First-principles data

Compound, System, Method, Remark, Activation barrier (from the adsorbed state) [eV], Transition-state energy (relative to the separated reactants) [eV], Reverse barrier [eV], Overall barrier (largest rise from any state to a later one) [eV]
Si(100)-2×1 with the dangling bond of every dimer atom saturated by one F, "etch step (*Si)2(*SiF)SiF + HF(g) → (*Si)2SiF2 + *SiHF (HF breaking the Si-Si dimer bond; biaxially strained by -2%), 1.14 nm² cell", rev-vdW-DF2//r2SCAN+rVV10, r2SCAN+rVV10 missed its lab check on barriers, 1.45, 1.11, 2.46, 1.45
otherwise H-passivated Si(001)-2×1 surface, "reaction SiHCl3(g) → SiCl3* + H* (dissociative adsorption) at the two atoms of one dimer (bare Ge and bare Ge), 2.36 nm² cell", rev-vdW-DF2//r2SCAN+rVV10, r2SCAN+rVV10 missed its lab check on barriers, 0.59, 0.23, 1.93, 0.59